DFT results

In8SbAs7 in F-43m | r2SCAN+rVV10 | bulk modulus: 58 GPa
high-temperature clinopyroxene LiCrSi2O6 | r2SCAN+U | hole effective mass along the b axis: 9.3 mₑ | a-axis hole mass mh,a: 9.6 mₑ
V12PdGe3 in Pmmm | DFT (r2SCAN) | theoretical density: 7.25 g/cm^3
SrMgAgIn2 in Imm2 | DFT (r2SCAN) | Sr 4d partial density of states at the Fermi level per eV per Sr atom: 0.59 | Ag 4d partial density of states at the Fermi level per eV per Ag atom: 0.048 | In 5s partial density of states at the Fermi level per eV per In atom: 0.042 | In 5p partial density of states at the Fermi level per eV per In atom: 0.67